Computed values

At the transition-state theory on HSE06-D3(BJ)//r²SCAN+rVV10 level, the etch step (*O)3Si(SH) + HCl(g) → (*O)2SiCl(SH) + *OH (HCl breaking the Si-O back bond) on α-cristobalite SiO2 cut along the (101) plane and hydroxylated to 4.9 Q³ Si–OH groups per nm² (1.63 nm² cell) (remark: r2SCAN+rVV10 missed its lab check on barriers) shows a common logarithm of the rate in s⁻¹ per empty site for crossing the barrier from the gas at 1 Torr and 25 °C of -22.4, a common logarithm of the rate in s⁻¹ per empty site for crossing the barrier from the gas at 1 Torr and 250 °C of -11.8, a common logarithm of the rate in s⁻¹ per empty site for crossing the barrier from the gas at 1 Torr and 600 °C of -6.1, a log10 of the rate constant in s⁻¹ for reaction from the adsorbed state at 25 °C of -19.0, a log10 of the rate constant in s⁻¹ for reaction from the adsorbed state at 250 °C of -5.4 and a log10 of the rate constant in s⁻¹ for reaction from the adsorbed state at 600 °C of 1.8.
According to transition-state theory on RPBE//r²SCAN+rVV10, the reaction SiCl4(g) → SiCl3* + Cl* (dissociative adsorption) at the two atoms of the upper terrace's last dimer (bare Si and bare Si) on otherwise H-covered Si(001)-(2×1) with SB steps (rebonded) (4.73 nm² cell) (remark: r2SCAN+rVV10 missed its lab check on barriers; a barrierless path may exist) has a lg(r/s⁻¹) per free surface site, gas → TS, 1 Torr, 400 °C of -3.7, a lg(r/s⁻¹) per free surface site, gas → TS, 1 Torr, 600 °C of -2.4, a lg(r/s⁻¹) per free surface site, gas → TS, 1 Torr, 800 °C of -1.5 and a lg(r/s⁻¹) per free surface site, gas → TS, 1 Torr, 1000 °C of -0.9.